{"formula": "Sc₆O₅", "sg": "C2/m, no. 12", "case": "neutral O vacancy defect (Vac_O) (site 3 of 3), 33-atom cell", "xc": "r2SCAN+rVV10", "DOS within ~0.4 eV of EF [states/eV per atom]": 0.478}
{"formula": "Sc₄IrNi₂Cu", "sg": "R3̄m, no. 166", "case": "Fe incorporated on the Ni sublattice (Fe_Ni), 12.5% Fe", "xc": "DFT (r2SCAN)", "DOS within ~0.4 eV of EF [states/eV per atom]": 0.562}
{"formula": "NbVI6", "sg": "P-31m", "case": "neutral V-on-I antisite, 24-atom cell", "xc": "rVV10", "remark": "doubtful: the moment doesn't fit the electron count, so bands are partly filled on this k-mesh", "DOS within ~0.4 eV of EF [states/eV per atom]": 0.664, "DOS spin polarization near EF [%]": 6.27, "total magnetic moment per cell [μB]": 3.554, "largest atomic spin magnetic moment [μB]": 2.393}
{"formula": "ordered Ta₀.₂₅Nb₀.₇₅S₂", "sg": "R3m, no. 160", "xc": "DFT (LDA)", "remark": "doubtful: the cells may differ in a second way, such as a distortion that only some of them made, so their differences needn't come from the stated change", "DOS within ~0.4 eV of EF [states/eV per atom]": 0.669}
{"formula": "Hf3ZrN3", "sg": "R3m", "xc": "DFT (PBEsol)", "DOS within ~0.4 eV of EF [states/eV per atom]": 0.435}
{"formula": "theta-TaN", "case": "Al incorporated on the Ta sublattice (Al_Ta), 1 in 18", "xc": "DFT (r2SCAN)", "DOS within ~0.4 eV of EF [states/eV per atom]": 0.243}
{"formula": "Mn₂B", "sg": "I4/mcm, no. 140", "case": "vanadium incorporated on the Mn sublattice, 1 in 16", "xc": "DFT (PBEsol)", "DOS within ~0.4 eV of EF [states/eV per atom]": 0.939}
{"formula": "Nb₁₀PtAu", "sg": "P1̄, no. 2", "xc": "hybrid DFT (HSE06)", "DOS within ~0.4 eV of EF [states/eV per atom]": 0.671, "formation energy referenced to the C2/m phases of Nb₅Pt and Nb₅Au [meV atom⁻¹]": 2.970}
{"formula": "LaCoGeN", "sg": "P4/nmm", "xc": "DFT (r2SCAN)", "DOS within ~0.4 eV of EF [states/eV per atom]": 0.436}
{"formula": "Ca2Al3Si4", "sg": "P21", "case": "Mg substituting for Ca (site 1 of 2), 1 in 8", "xc": "hybrid DFT (HSE06)", "DOS within ~0.4 eV of EF [states/eV per atom]": 0.279}
{"formula": "SrRh5P2", "sg": "Immm", "xc": "DFT (r2SCAN)", "DOS within ~0.4 eV of EF [states/eV per atom]": 0.542, "polycrystalline shear modulus in the Voigt-Reuss-Hill approximation [GPa]": 62.09, "E_Hill [GPa]": 165.6, "νH": 0.333, "aggregate compressional wave velocity VP [km s⁻¹]": 5.330, "polycrystalline transverse sound velocity [km s⁻¹]": 2.667}
{"formula": "Ru₂Co₃NiAl₆", "sg": "Pmmm, no. 47", "case": "neutral Ni antisite on the Ru site (Ni_Ru), 24-atom cell", "xc": "hybrid DFT (HSE06)", "DOS within ~0.4 eV of EF [states/eV per atom]": 0.223}
{"formula": "Ti₂ZnN", "sg": "P6₃/mmc, no. 194", "xc": "WC", "DOS within ~0.4 eV of EF [states/eV per atom]": 0.543}
{"formula": "WC-type MoC", "case": "Ta incorporated on the Mo sublattice (Ta_Mo), 1 in 18", "xc": "DFT (PBEsol)", "DOS within ~0.4 eV of EF [states/eV per atom]": 0.256}
{"formula": "Hf₃Nb₄C₂N₅", "sg": "Cm, no. 8", "case": "neutral Hf vacancy defect (Vac_Hf) (site 2 of 3), 42-atom cell", "xc": "hybrid DFT (HSE06)", "DOS within ~0.4 eV of EF [states/eV per atom]": 0.241}
{"formula": "L11 PtCu", "case": "Pb incorporated on the Cu sublattice (Pb_Cu), 1 in 16", "xc": "DFT (r2SCAN)", "DOS within ~0.4 eV of EF [states/eV per atom]": 0.474}